Simulation summary

a single Cu impurity on a lattice site in the uppermost plane of the stepped (211) surface of Rh was studied in r2SCAN+rVV10 on rescaled rev-vdW-DF2 geometries (remark: the same calculation in rev-vdW-DF2 missed its lab check on pure metals; the slab may have a lower magnetic state), where its substitution energy (Cu taken from solid Cu, Rh returned to solid Rh) equals -0.35 eV and its segregation energy (from the like site 4.5 Å deep, negative if this site is favored) equals -0.75 eV.
an adlayer of atomic F on Ir(111) (1.03 nm² cell) was studied in r2SCAN+rVV10//rev-vdW-DF2, where its mean formation energy per adsorbate (1.0 per nm², against F2(g)) equals -2.66 eV, its mean formation energy per adsorbate (3.9 per nm², against F2(g)) equals -2.67 eV, its mean formation energy per adsorbate (5.8 per nm², against F2(g)) equals -2.65 eV, its mean formation energy per adsorbate (7.8 per nm², against F2(g)) equals -2.65 eV, its mean formation energy per adsorbate (9.7 per nm², against F2(g)) equals -2.63 eV and its mean formation energy per adsorbate (11.6 per nm², against F2(g)) equals -2.62 eV.